Simulation summary

[DFT-r2SCAN] cadmium tin oxide (Cd2SnO4) in Pbam, #55, Rh_{Cd}, 1 in 8: a-axis lattice constant = 5.581 angstrom, lattice constant b = 9.901 angstrom, c lattice constant = 3.199 angstrom, average of the 6 shortest interatomic distances from the doping site = 2.319 angstrom, change in average atomic volume = -0.456 %
[rVV10] zirconium titanium selenide (ZrTi2Se6) in C2/m, #12, nanosheet, 2 layers: cleavage energy = 0.39 J/m^2
[r2SCAN+rVV10] intermetallic ZrMnPt2 in P4/mmm, #123: D(E) averaged from about 0.4 eV below to about 0.4 eV above EF = 0.536 states/eV per atom, spin polarization around the Fermi energy = -70.34 %, largest local spin magnetic moment μ_spin = 3.587 μB
[DFT-HSE06] HgCd2Se2Te in Cm, #8, As_{Se} (site 3 of 4), 1 in 12: calculated largest energy gap near the Fermi level = 0.741 eV, calculated HOMO-LUMO gap = 0.000 eV
[SevenNet-l3i5+D3(BJ) (machine-learned potential)] BiAg2SbO2S2 in Imma, #74 (remark: doubtful: the cell and its end members may not have kept one structure): mixing energy relative to AgBiOS and AgSbOS in the P4/nmm structure = -17.39 meV per atom
[GAM] intermetallic LaNi2In(10-10) surface in P63/mmc, #194, 11.5 Å film (remark: doubtful: it includes the strain energy of another functional's geometry): surface energy γ = 1.30 J/m^2
[r2SCAN+D3(BJ)+SOC] intermetallic CaIrSn in P31m, #157: D(E) averaged from about 0.4 eV below to about 0.4 eV above EF = 0.483 states/eV per atom
[mTASK] ZrS2I2, Te_{S} (site 2 of 2) in a sheet, 1 in 12: electron affinity = 4.10 eV
[PET-MAD-S 1.6 (machine-learned potential)] Sc3Rh4Zn in R-3m, Hf substituting for Sc (14-fold site), 1 in 12: substitution energy E_sub = -0.20 eV
[DFT-r2SCAN] scandium gold silicide (ScAuSi) in P-6m2, #187, O_{i}^{×}, 24-atom cell (remark: doubtful: the average over energy may be far from the value at the Fermi level itself, and can even change the other way): D(E) averaged from about 0.4 eV below to about 0.4 eV above EF = 0.378 states/eV per atom
[DFT-PBEsol] Ta7Nb5 in Cmmm, Cr substituting for Nb (site 3 of 3), 1 in 10: D(E) averaged from about 0.4 eV below to about 0.4 eV above EF = 1.320 states/eV per atom
[DFT-PBEsol] palladium copper germanide (Pd6Cu2Ge) in P-62m, #189 (remark: without LO-TO splitting): highest-frequency Γ mode without LO–TO splitting = 237 cm-1
[DFT-HSE06] PtSn3S4Se4 in P3m1, #156, V_{Pt}^{×}, 48-atom cell (remark: doubtful: the moment doesn't fit the electron count, so bands are partly filled on this k-mesh): calculated HOMO-LUMO gap = 0.000 eV, total magnetic moment per cell = 1 μB, largest local spin magnetic moment μ_spin = 0.174 μB
[vdW-DF2] zinc antimonide (ZnSb2) in P21/c, #14, (100) surface plane, 9.8 Å film: electron affinity = 3.69 eV
[DFT-PBEsol] B8C4SeS3 in C2: V/N = 9.0 Å³/atom
[DFT-r2SCAN] eta-Ni2Ti4O, Cu_{Ni}, 1 in 8: D(E) averaged from about 0.4 eV below to about 0.4 eV above EF = 0.720 states/eV per atom, spin polarization around the Fermi energy = 17.46 %, total magnetic moment per cell = 11.63 μB, largest local spin magnetic moment μ_spin = 0.527 μB
[DFT-HSE06] Sn4AsSeS2 in P2/m, #10, Br_{S} (site 1 of 2), 1 in 8: substitution energy E_sub = -0.17 eV
[DFT-r2SCAN] ordered PtS0.75Se0.75Te0.5 in P1, #1, Ga_{Pt} (next to 5 S and 1 Se), 1 in 8 (remark: doubtful: it includes the strain energy of another functional's geometry): substitution energy E_sub = -0.53 eV
[DFT-r2SCAN] Hf3TiVN5 in R3m, neutral V-on-Ti antisite, 40-atom cell: average outward movement of the atoms coordinating the defect site = 0.006 angstrom, maximum change in position of a host atom = 0.160 angstrom
[r2SCAN+rVV10] WTaSe2Te2 in P3m1, #156, As_{Se} (site 2 of 4), 1 in 12: D(E) averaged from about 0.4 eV below to about 0.4 eV above EF = 0.384 states/eV per atom
[PBEsol+D4] uranium bismuth telluride (UBiTe) in P4/nmm, #129, (100) surface plane, 6.5 Å film: magnetic moment per atom = 0.78 μB/atom
[DFT-r2SCAN] ordered Rb0.5Li0.5Cl(100) surface in Cmcm, #63, 6.1 Å film: electron affinity = 1.15 eV
[DFT-PBEsol] SrRh6As4 in P-6m2, neutral As-on-Rh antisite (12-fold site), 33-atom cell: D(E) averaged from about 0.4 eV below to about 0.4 eV above EF = 0.477 states/eV per atom
[HSE12] AlB2P2As in I-4m2, (100) surface, 3.4 Å film (remark: doubtful: it includes the strain energy of another functional's geometry): surface energy γ = 0.80 J/m^2